r2SCAN run on La5Zn2Sn5 (space group C2/m) finished: bulk resistivity times mean free path along the axis where the product is largest = 47.3 ×10⁻¹⁶ Ω m²
r2SCAN run on La2Ni4IrGe3 (space group P-4m2) finished: compression modulus = 123 GPa
r2SCAN run on CaLaPt10 (space group Pmmm) finished: DOS at the Fermi level (SOC included) = 0.64 per eV per atom, E_coh with spin-orbit coupling = 5.47 eV atom⁻¹
r2SCAN + spin-orbit coupling run on Rb6Si10O23 (space group Amm2) finished: r2SCAN gap with SOC = 5.13 eV